gaseous FeO, name: iron monoxide; ωB97M-V without VV10//ωB97X-D3(BJ); dipole moment: 5.71 D